Computed values

compound	symmetry	system	functional	remark	result	lab value
Sc3Ni2	P-1	-	DFT-r2SCAN	-	mean atomic volume 18 Å^3/atom	-
Sr8Y3Cu8GaNb4O32	#44	-	r2SCAN+U	-	G-modulus 69 GPa; modulus of elasticity 177 GPa	-
Ag2Hg2Te3O12	#14	-	DFT-HSE06	-	total magnetic moment per atom 0.0 μ_B/atom	-
NaSr3NbO6(10-11) surface	#167	-	DFT-r2SCAN	may be polar	surface energy σ 1.1 J/m²	-
Hf5Sn3C	#193	-	DFT-r2SCAN	-	density ρ 11.96 g/cc; ΔE vs. competing phases -2 meV per atom; cohesive energy (E_coh) 6.08 eV atom⁻¹; density of states at the Fermi level 0.56 per eV per atom	-
AcMgGa2	Pnma	-	DFT-r2SCAN	-	total magnetic moment per atom 0.0 μ_B/atom	-
Cu8FeAl15O32	#12	-	r2SCAN+U	-	maximum local moment m_max 3.97 μ_B; net magnetization 0.00 T; energy change from FM to the most stable non-FM ordering -10 meV per magnetic atom	-
AuIn24As7Se48	#1	-	r2SCAN+rVV10	-	computed Eg 0.3 eV	-
LaPd4As2	#136	-	DFT-r2SCAN	-	incompressibility 136 GPa	-
SrSe2S	#113	-	r2SCAN+rVV10	-	formation energy per atom -1.1 eV atom⁻¹	-
strontium magnesium tantalate (Sr3MgTa2O9)	#164	(10-10) surface plane	DFT-r2SCAN	-	surface energy σ 1.3 J/m²	-
CdO	Fm-3m	-	r2SCAN+rVV10	-	density ρ 8.28 g/cc; cohesive energy (E_coh) 3.40 eV atom⁻¹	density = 8.15 g/cm³ (293 K, crystalline), cohesive energy = 148 kcal/mol (six-coordinate structure)
Zn2SiO4	I-42d	(110) surface, atoms: as cut	DFT-r2SCAN	-	ionization potential (semilocal DFT) 8.51 eV; semilocal EA 5.11 eV	-
TbCoGa4Ge	#123	-	DFT-r2SCAN	-	formation energy per atom -0.4 eV atom⁻¹	-
InAsO3(001) surface	#62	-	DFT-r2SCAN	-	surface energy σ 0.3 J/m²	-
Y8NbPd7Bi8	#216	-	DFT-r2SCAN	-	mean atomic volume 26 Å^3/atom	-
Pd5Sn2	#123	-	DFT-r2SCAN	-	total magnetic moment per atom 0.0 μ_B/atom	-
CuBe15O16	Cm	-	DFT-HSE06	-	computed Eg 3.4 eV	-
Cu2HgSiTeS3	Cm	(110) surface	HSE06, as a correction to r2SCAN+rVV10	from the mean of two faces 0.5 eV apart; a learned potential puts a cut that couldn't be used 0.06 J/m² lower	IP (HSE06) 5.27 eV; E_vac − E_CBM (HSE06, most stable face) 4.03 eV	-
ScZn2	P63/mmc	-	DFT-r2SCAN	-	density ρ 5.89 g/cc; ΔE vs. competing phases 18 meV per atom; cohesive energy (E_coh) 2.71 eV atom⁻¹; density of states at the Fermi level 0.75 per eV per atom	-
InB3O6	#186	-	DFT-r2SCAN	-	incompressibility 141 GPa	-
Li5NiNb6O18	#1	-	DFT-r2SCAN	-	total magnetic moment per atom 0.0 μ_B/atom	-
kesterite Cu2ZnSiTe4	-	-	r2SCAN+rVV10	-	mean atomic volume 26 Å^3/atom	-
Li2PO2N	Cmc21	-	HSE06+D3	-	mean atomic volume 9 Å^3/atom	-